MoO2Cl2 on bare beta-Ga2O3(010), coverage 0.73 per nm², reacted: split into MoO2Cl (on Ga and O) and Cl (on Ga), 1 Mo-Cl bond opened | HSE06-D3//r2SCAN+rVV10 (remark: not checked against measurements; the surface is metastable, as it has a lower form; other products may be lower) | adsorption energy with surface reaction, referenced to the gas-phase molecule (exothermic negative) -4.46 eV
F2 adsorbed on hydroxylated monoclinic ZrO2(-111) with 4.5 × 10¹⁴ bridging OH per cm², coverage 0.75 per nm², reacted: split into 2 × F (on Zr), 1 F-F bond opened | HSE06-D3//r2SCAN+rVV10 (remark: not checked against measurements) | adsorption energy with surface reaction, referenced to the gas-phase molecule (exothermic negative) -4.40 eV
Cl2 adsorbed on a free monolayer of MoS2, with one top S in 16 missing, coverage 0.72 per nm², reacted: split into Cl (unbound) and Cl (on Mo), 1 Cl-Cl bond opened | RPBE-D3//r2SCAN+rVV10 (remark: not checked against measurements; other products may be lower) | adsorption energy with surface reaction, referenced to the gas-phase molecule (exothermic negative) -2.13 eV
F2 on Si0.5Ge0.5(100)-(2×1):Cl, one Cl on every dimer atom, coverage 0.82 per nm², reacted: split into 2 × F (on Si), 1 F-F bond opened | rev-vdW-DF2//r2SCAN+rVV10 (remark: not checked against measurements; one random arrangement of the alloy; other products may be lower) | adsorption energy with surface reaction, referenced to the gas-phase molecule (exothermic negative) -6.66 eV
benzaldehyde adsorbed on amorphous SiO2 with 4.1 OH per nm², coverage 0.69 per nm², reacted: its O on 1 Si, 1 of its C on 1 O, inserted into a surface bond, and in the surface 1 Si-O bond opened | HSE06-D3//r2SCAN+rVV10 (remark: the same calculation in r2SCAN+rVV10 missed its lab check; one small patch, and a learned potential made the glass; the surface is metastable, as it has a lower form; other products may be lower) | adsorption energy with surface reaction, referenced to the gas-phase molecule (exothermic negative) -1.49 eV
SiH3Cl adsorbed on a bare TiN(100) slab, coverage 0.86 per nm², reacted: split into SiH3 (on N and Ti) and Cl (on Ti), 1 Si-Cl bond opened | rev-vdW-DF2 (remark: the same calculation in r2SCAN+rVV10 missed its lab check; other products may be lower) | adsorption energy with surface reaction, referenced to the gas-phase molecule (exothermic negative) -1.29 eV
3-hexyne adsorbed on Co(0001), with a full layer of H in fcc hollows, coverage 1.19 per nm², reacted: C6H12 (with H2 from the surface, unbound) | r2SCAN+rVV10 (remark: not checked against measurements; other products may be lower) | adsorption energy with surface reaction, referenced to the gas-phase molecule (exothermic negative) -2.05 eV
H2O on the clean bixbyite Y2O3(111) surface, coverage 0.52 per nm², reacted: split into OH (on Y) and H (on O), 1 O-H bond opened | ωB97M-V//r2SCAN+rVV10 (remark: other products may be lower) | adsorption energy with surface reaction, referenced to the gas-phase molecule (exothermic negative) -2.60 eV